Calculated properties

rev-vdW-DF2 gives H$_2$O on the (321) surface of molybdenum precovered with 6.3 iodine atoms per nm² (A = 1.11 nm²) a shortest bond from adsorbate O to surface Mo of 2.26 Å and a longest O-H bond length within the adsorbate of 0.99 Å.